InGaZnO4 (P2/m, #10), (Va_In–W_In) defect complex, Ga and Zn ordered in rows, charge -1, spin 1/2, on the In site with 6 O at a mean 2.19 Å and the In site with 6 O at a mean 2.19 Å, about C1 symmetry, nucleus: W with 6 O at 1.81 to 2.16 Å, part of the defect and with the most spin | DD-PBE0 on HSE06 geometries (remark: transition-metal guests' couplings missed their lab check; sensitive to the k-mesh; the orbital term is left out, and may be large; the isotropic part lacks core polarization) | axial ¹⁸³W hyperfine coupling b (A∥ = a + 2b): -34.9 MHz